Calculated properties

Task: estimate the vdW-DF-cx result for a Sn substitutional on Mn in CaMnF5 in No. 15 (1 in 4) (remark: not the ground state).
Answer: total spin magnetic moment of the cell 13 μB and maximum spin magnetic moment on a single atom 4.040 μB

Task: estimate the DFT (r2SCAN) result for a Zn substitutional on Al in TiRuRhAl in No. 216 (1 in 8).
Answer: substitutional energy 1.55 eV